Calculated properties

substitutional silver on an tantalum site in a-Ta₅₀N₃₂O₁₈, averaged over sites / PBEsol on r²SCAN geometries (remark: not checked against measurements; a learned potential made the glass; some hops differ from the host atom's; only 2 sites gave a value; sites were chosen for an easy hop of the host's atom) / ΔQ relative to Ta self-diffusion (ΔE_m − E_b, vacancy mechanism, E_b > 0 for attraction) -0.71 eV
clean GaAs(111)B-2×2, reaction In(CH3)3(g) → In(CH3)2* + CH3* (dissociative adsorption) at two atoms of one trimer (bare As and bare As), 1.66 nm² cell / transition-state theory on rev-vdW-DF2//r²SCAN+rVV10 (remark: r2SCAN+rVV10 missed its lab check on barriers) / log10 r (r in s⁻¹ per free site), from the gas phase at 1 Torr and 400 °C -5.2 / log10 r (r in s⁻¹ per free site), from the gas phase at 1 Torr and 550 °C -4.1 / log10 r (r in s⁻¹ per free site), from the gas phase at 1 Torr and 700 °C -3.3 / log10(k/s⁻¹) from the adsorbed state at 400 °C 3.6 / log10(k/s⁻¹) from the adsorbed state at 550 °C 5.2 / log10(k/s⁻¹) from the adsorbed state at 700 °C 6.3